Formula & Space group & System & Functional & Remark & Result \\
\hline
FeIn31O32 & I4mm & - & HSEsol & - & energy of formation -1.4 eV per atom \\
BaBi2O6 & P-31m & neutral Bi vacancy & r2SCANh & - & change of the net moment by a vacancy 1 μB \\
BiZr4Te3 & Pmmn & - & r2SCAN+rVV10 & - & net moment 0.0 μB per atom \\
Cu8V7MoO32 & P1 & - & r2SCAN+U+rVV10 & - & volume 11 Å³ per atom \\
Pd6Al5 & Immm & point defect O_i & revTPSS & - & binding energy of one added O atom 3.19 eV; volume that one added O atom takes up 3.1 Å³; change of the cell's net moment with one O atom added 0.00 μB \\
zinc-blende CdS & F-43m & interstitial H & r2SCAN, against HSE06's band edges & - & defect's donor level, below the conduction-band bottom 0.07 eV; defect's deepest level, from the nearer band edge 0.07 eV; defect's acceptor level, above the valence-band top 2.04 eV; formation energy of interstitial H⁺ at the valence-band top 0.16 eV \\
Bi2OS2 & P4/nmm & - & rev-vdW-DF2 & - & barrier to sliding 15.99 meV/Å²; barrier to sliding, at the harder gap if there are two 15.99 meV/Å² \\
Bi2Ga4O9 & Pbam & (010) surface & r2SCAN & - & surface energy 0.8 J/m² \\
AgGe2Te3 & P-1 & - & r2SCAN+rVV10 & - & net moment 0.0 μB per atom \\
K3SbTe3 & P213 & neutral K vacancy & r2SCAN+rVV10 & - & change of the net moment by a vacancy 0.91 μB \\
cubic PbTiO3 & Pm-3m & - & HSE06 & with spin-orbit coupling & energy above competing phases 58 meV/atom \\
Li2Ba4Cd3P6 & Cmcm & - & r2SCAN & - & density 4.77 g/cm³; energy above competing phases -25 meV/atom; cohesive energy 3.29 eV/atom \\